Computed values

AlN (aluminium nitride) (space group P63mc), decohesion at a (10-10) layer of silicon atoms substituting for nitrogen, wurtzite phase, Si areal density 1.62 nm⁻², i.e. 1 per 4 in-plane primitive cells, no net charge, cleavage between atomic layers separated by 1.79 Å, mixed Al/N termination on each side | r²SCAN (remark: not checked against measurements; may depend on the slab's thickness) | relaxed ΔW_sep per Si atom (bulk-to-surface E_seg, negative if embrittling) -5.11 eV | relative shift of the relaxed separation work from the pure-crystal value -27.4 % | relaxed W_sep (total for the two surfaces) 3.52 J/m^2